DFT results

Task: estimate the r²SCAN+rVV10 result for triclinic Ag5AuTe6 (P-1).
Answer: states at the Fermi level 0.34 per eV per atom

Q: What does r2SCAN give for tetragonal TiPd2Cu (I4/mmm)?
A: The reflectance (450 nm) is 53 %, the reflectance (550 nm) is 54 %, the reflectance (633 nm) is 58 % and the reflectance (650 nm) is 59 %.